First-principles data

Crystal & Space group & Theory & Remark & ΔH$_{mix}$ relative to PbSe (Fm$\bar{3}$m) and SnSe (Fm$\bar{3}$m) [meV per atom] \\
\hline
tin lead selenide SnPb$_{3}$Se$_{4}$ & Pm$\bar{3}$m & WC & doubtful: it includes the strain energy of another functional's geometry & 5.396 \\
SnPbSe2 & P4/mmm & PET-OMAD-S (machine-learned potential) & - & 4.163 \\
tin lead selenide Sn$_{3}$PbSe$_{4}$ & Pm$\bar{3}$m & DFT-PBEsol & - & 5.523 \\